According to r2SCAN+rVV10, a free-standing (110) film of 11 cation layers cut from zinc blende (F-43m) ZnO (indices based on a 4.5 × 4.5 × 4.5 Å unit cell, bare surfaces) (remark: not checked against measurements) has a surface stress along the cell's 3.21 Å edge (positive if tensile) of -1.56 N/m, a surface stress perpendicular to the cell's 3.21 Å edge (positive if tensile) of -0.19 N/m and a magnitude of the shear surface stress along the cell's 3.21 Å edge of 0.00 N/m.